[r²SCAN] Hf6Zr2C [R3m]: ρ = 11.33 g/cm3, decomposition energy (negative if stable) = 30 meV per atom, cohesion energy = 6.59 eV per atom, electronic DOS g(E_F) = 0.59 per eV per atom
[r2SCAN+U+rVV10, by a search for non-collinear orders] MnFe₆In₄AlO₁₈ [P1, No. 1]: total magnetic moment allowing for noncollinear order = 0.00 μB per formula unit
[r2SCAN+U] MnTiO4 [Pmn21]: ρ = 4.68 g/cm3, decomposition energy (negative if stable) = 9 meV per atom
[r²SCAN] Co₃PdSb₄ [P6₃/mmc, No. 194]: net magnetization = 0.0 μB per atom
[r²SCAN] aluminum orthophosphate [P4̄m2, No. 115]: net magnetization = 0.0 μB per atom
[r2SCAN+U] Cu5MnO4 [P4/mmm]: formation energy from the elements = -0.7 eV per atom
[r²SCAN] La4Co5Ir [C2/m]: maximum magnetic moment on an individual atom = 1.61 Bohr magnetons, J_s = 0.00 T, absolute spin polarisation at the Fermi level = 0.00 %, min(E_non-FM) − E_FM = -39 meV per magnetic atom
[r2SCAN+rVV10] CoPtGa₂Te₆ [C2/m, No. 12]: ρ = 7.24 g/cm3, decomposition energy (negative if stable) = 18 meV per atom, cohesion energy = 3.56 eV per atom, electronic DOS g(E_F) = 0.08 per eV per atom
[G0W0 from HSE06] BaNi4O8 [R-3m]: minimum direct quasiparticle gap within a single spin channel (G_0W_0, HSE06 starting point) = 2.02 eV, splitting between majority- and minority-spin conduction band edges in HSE06-based G0W0 = 0.00 eV, QP energy gap E_g from HSE06-based G0W0 = 2.02 eV, exchange splitting of the valence band maximum from G0W0 on top of HSE06 = 0.00 eV
[r²SCAN] NbCr₂C₂ (011) surface [Cmcm, No. 63]: surface energy σ = 2.0 J/m2
[r²SCAN] Ag₃Fe₃Ga₂O₃F₁₂ [R32, No. 155]: volume = 13 Å³/atom
[r²SCAN] U₂Os₃Si [P6₃/mmc, No. 194]: G = 46 GPa, Young's modulus E = 129 GPa
[r2SCAN+rVV10] Mn₃RuGaSb₅ [Cmmm, No. 65]: net magnetization = 1.0 μB per atom
[r²SCAN] LiCaFeN2 [P3m1]: formation energy from the elements = -0.6 eV per atom
[r2SCAN+rVV10] yttrium metaborate [I4̄2d, No. 122]: bulk modulus B_0 = 169 GPa
[r2SCAN+rVV10] MgPdTe (210) surface [F4̄3m, No. 216]: surface energy σ = 0.9 J/m2